Within GGA-PBEsol, Ir5Ta4As5 (I-4, no. 82) is found to have a conduction-band effective mass of 0.31 m_e.